Calculated properties

Q: What does r2SCAN give for Mn₂RuSn (I4̄m2, tetragonal)?
A: The nearest-neighbour spacing d(Mn–Mn) is 2.79 Å, the shortest Mn–Ru bond length is 2.79 Å and the shortest Mn–Sn bond length is 2.79 Å.

Task: estimate the r2SCAN result for CaPdZn₃ (Cmcm, orthorhombic).
Answer: spectral width of the indefinite-permittivity range 0.00 eV and mean ε2 over 800–2500 nm (interband only, no Drude term) 58

Q: What does r²SCAN+rVV10 shifted to the HSE06 gap give for C14H15N3O4 (P-1)?
A: The refractive index in the long-wavelength limit is 1.90, the high-frequency dielectric constant ε∞ is 3.62, the index of refraction at 589 nm is 2.08, the birefringence in the long-wavelength limit is 0.739, the refractive-index anisotropy at 589 nm is 1.087 and the photon energy hν at the 1 per micron onset of direct absorption is 2.63 eV.

Task: estimate the r2SCAN result for Sc4NiRu2Sn (R-3m).
Answer: computed energy gap including spin-orbit interaction 0.00 eV

Task: estimate the r2SCAN result for ZrRhPtZn (I-4m2).
Answer: bulk modulus B0 192 GPa

Q: What does r2SCAN give for MgHf₃Ru₂ (P4/mmm, tetragonal)?
A: The mean Mg Bader volume is 6.2 Å^3, the mean Hf Bader volume is 17.7 Å^3 and the mean Ru Bader volume is 22.7 Å^3.

Task: estimate the r2SCAN result for Cr₅Co₆Ru (Cmmm, orthorhombic).
Answer: Cr 3d partial density of states at the Fermi level per eV per Cr atom 0.79, Co 3d partial density of states at the Fermi level per eV per Co atom 0.24 and Ru 4d partial density of states at the Fermi level per eV per Ru atom 0.57

Task: estimate the r2SCAN result for MgRh₂Sn (P4/mmm, tetragonal).
Answer: imaginary part of the interband dielectric function at 0.5 eV 71, imaginary part of the interband dielectric function at 0.75 eV 32, imaginary part of the interband dielectric function at 1 eV 25, imaginary part of the interband dielectric function at 1.25 eV 23, imaginary part of the interband dielectric function at 1.5 eV 21 and imaginary part of the interband dielectric function at 2 eV 18

Q: What does r2SCAN give for CaU₃P₄ (Cmmm, orthorhombic)?
A: The computed band gap Eg is 0.00 eV.

Q: What does r²SCAN+rVV10 give for C12H12BiI3N2 (P-1)?
A: The C45 is 0.6 GPa, the C46 is 2.4 GPa and the C56 is -0.8 GPa.

Task: estimate the r2SCAN result for PdAuZnGa (F4̄3m, cubic).
Answer: average Pd Bader charge -0.47 e, average Au Bader charge -0.75 e, average Zn Bader charge 0.59 e and average Ga Bader charge 0.63 e

Q: What does r²SCAN+rVV10 give for La₅As₄Se (Immm, orthorhombic)?
A: The ρλ product along the least favorable axis is 46.1 ×10⁻¹⁶ Ω m².

Task: estimate the r²SCAN+rVV10 shifted to the HSE06 gap result for ordered Cs₀.₅RbLi₀.₅O (Pnnm, orthorhombic).
Answer: photon energy hν at the 1 per micron onset of direct absorption 3.52 eV, computed absorption onset relative to the band gap 0.49 eV, photon energy hν at the 10 per micron onset of direct absorption 4.20 eV, 589 nm absorption coefficient due to k-conserving transitions 0.00 per μm and ideal solar conversion efficiency of a 0.5 micron thick PV cell without phonon-assisted absorption 1.2 %

Q: What does r2SCAN give for Ni14RhGe (Amm2)?
A: The Rh magnetic moment is 0.44 Bohr magnetons.

Q: What does r²SCAN+rVV10 give for ordered Cs₁.₅Rb₀.₅SeO₃ (P3̄m1, trigonal)?
A: The formation enthalpy is -1.65 eV/atom.

Q: What does r2SCAN give for Mg₂InTaO₆ (R3, rhombohedral)?
A: The electron DOS effective mass is 2.4 m₀, the conduction-band effective DOS at 300 K is 9.5e+19 cm^-3, the energy separation between the two lowest conduction bands is 0.82 eV, the hole effective mass is 2.6 m₀, the hole density-of-states effective mass is 5.9 m₀ and the effective density of states in the valence band at 300 K is 3.6e+20 cm^-3.

Task: estimate the r2SCAN result for 193Ir Mössbauer spectroscopy of BaIrAl₄ (Pmma, orthorhombic).
Answer: δIS (Ir, rel. to Ir metal) 0.78 mm/s

Task: estimate the r2SCAN result for MnCoB (Fmmm, orthorhombic).
Answer: Co magnetic moment 1.49 Bohr magnetons

Task: estimate the HSE06 result for ZnInSbF6 (P3).
Answer: computed band gap Eg 3.57 eV

Task: estimate the r²SCAN+rVV10 result for Rb2CaCdAs2 (P-4m2).
Answer: in-plane electron effective mass m*ab 0.14 m₀ and electron effective mass along c 0.20 m₀

Q: What does r2SCAN give for SrMgCu2Ge2 (P-3m1)?
A: The imaginary part of the interband dielectric function at 3 eV is 15 and the imaginary part of the interband dielectric function at 5 eV is 8.3.

Q: What does r2SCAN give for UIrAl (P6̄2m, hexagonal)?
A: The ρλ product along the least favorable axis is 81.9 ×10⁻¹⁶ Ω m².

Q: What does r2SCAN give for Mg6AgIn2 (C2/m)?
A: The C11 is 71.6 GPa, the C12 is 39.0 GPa, the C13 is 34.0 GPa, the C22 is 75.8 GPa, the C23 is 30.0 GPa and the C33 is 80.1 GPa.

Task: estimate the r²SCAN+rVV10 result for Eu(OH)₂I (P2₁/m, monoclinic).
Answer: magnetic moment per atom 1.03 Bohr magnetons per atom

Task: estimate the HSE06 result for NaAlMo₂O₈ (C2/c, monoclinic).
Answer: computed smallest direct gap 5.43 eV and computed energy gap including spin-orbit interaction 5.32 eV
As measured, NaAlMo2O8 (C2/c) has an optical gap of 4.5 eV (monoclinic, ceramic, diffuse reflectance).

Task: estimate the r2SCAN result for Sc₆Sn₂O (P3̄m1, trigonal).
Answer: number of electrons outside the atoms per formula unit 0.03

Q: What does r2SCAN give for Nb₅Ru₆Al (Immm, orthorhombic)?
A: The shortest Nb–Ru bond length is 2.63 Å and the shortest Ru–Al bond length is 2.63 Å.

Task: estimate the r²SCAN+rVV10 result for Ba₂Ag₃SnSb₄ (P4̄m2, tetragonal).
Answer: main component Vzz of the EFG tensor at Ba 0.70 ×10²¹ V/m², EFG asymmetry (Ba) 0.06, magnitude of CQ(Ba) 4.00 MHz, highest ν_NQR(Ba) 2.00 MHz, main component Vzz of the EFG tensor at Sn -16.8 ×10²¹ V/m² and EFG asymmetry (Sn) 0.00

Task: estimate the HSE06 result for ZnNiMnO₄ (P4₁22, tetragonal).
Answer: highest Mn on-site moment magnitude within atom-centered spheres 2.64 Bohr magnetons and highest Ni on-site moment magnitude within atom-centered spheres 1.69 Bohr magnetons

Task: estimate the r2SCAN result for Pd₅Pt₅Au₂ (P1̄, triclinic).
Answer: nearest-neighbour spacing d(Pt–Pt) 2.76 Å, nearest-neighbour spacing d(Pd–Pd) 2.77 Å, shortest Pd–Pt bond length 2.77 Å and shortest Pd–Au bond length 2.78 Å

Task: estimate the r²SCAN+rVV10 result for MoO₂ICl (Cc, monoclinic).
Answer: computed lowest direct energy gap with spin–orbit effects 0.74 eV

Task: estimate the r2SCAN result for Sc₂Co₅GeB₂ (P4/mbm, tetragonal).
Answer: formation enthalpy -0.47 eV/atom